First-principles data

According to PET-OMat-S (machine-learned potential), the (1 0 0) surface plane of γ-TiCu (space group P4/nmm) (thickness t = 9.4 Å) has a γ_surf of 2.06 J/m2.
At the rVV10 level, Al2InGaO6 (space group R3) shows an enthalpy of formation of -2.50 eV per atom.
According to GGA-PBEsol, a neutral iron-site vacancy (V_Fe) (next to 4 Fe and 4 Mn) in Fe3 Mn1 (space group P4/mmm) (32 atoms/cell) has a DOS within ~0.4 eV of E_F of 1.172 states/eV per atom, a spin polarization around the Fermi energy of 36.68 %, a total magnetization of the cell of 54.47 μ_B and a maximum spin magnetic moment on a single atom of 2.398 μ_B.
According to DFT-LDA, the (11-20) surface plane of Al1 Ga1 In1 N3 (space group P3m1) (thickness t = 9.1 Å) has an E_vac − E_F of 5.05 eV.
As measured, Rb2SnBr6 (Fm-3m) has a = 10.6 Å (J1_1 (K2PtCl6 type), diffraction). According to GGA-PBE, cubic rubidium hexabromostannate has a density ρ of 3.835 g/cc, an average nearest-neighbour interatomic distance of 2.927 angstrom, a length of lattice vector a of 11.00 angstrom and a mean nearest-neighbor distance d_NN(Br) of 2.651 angstrom.
At the r²SCAN level, BaPbSr2Ti4O12 (space group P4/mmm) shows a density ρ of 6.124 g/cc, an average nearest-neighbour interatomic distance of 2.125 angstrom, a length of lattice vector a of 5.573 angstrom, a lattice parameter c of 7.886 angstrom, a mean interatomic distance between barium and its 12 nearest neighbouring atoms of 2.813 angstrom and a mean interatomic distance between lead and its 12 nearest neighbouring atoms of 2.809 angstrom.
According to DFT-LDA, YTaBr7Cl (space group P1) (remark: doubtful: it includes the strain energy of another functional's geometry) has an E_mix (ref. YTaCl8 and YTaBr8, both P2) of -0.430 meV atom⁻¹.
At the r²SCAN level, neutral cobalt on the nickel site (Co_Ni) in Co1 Cu1 Ni1 (space group P3m1) (27-atom supercell, referenced to the pure elements) (remark: doubtful: it includes the strain energy of another functional's geometry) shows an E_f of -0.03 eV.
According to GGA-PBE, Cs4BiNbBr9Cl3 (space group Cm) has a mean nearest-neighbor distance d_NN(Br) of 2.700 angstrom and a mean nearest-neighbor distance d_NN(Cl) of 2.615 angstrom.
At the DFT-LDA level, Pt1 S4 Sn1 (space group P2/m) shows a computed band gap of 0.58 eV.
At the vdW-DF-C09 level, the (0 0 1) surface plane of ZrTiO4 (zirconium titanate) (space group P2/c) (thickness t = 5.2 Å) shows an EA of 3.08 eV.
At the GGA-PBEsol level, neutral selenium on the sulfur site (Se_S) (site 3 of 4) in Mg1 S4 Se1 Zn4 (space group Cm) (30-atom supercell, referenced to the pure elements) shows an E_f of 0.29 eV.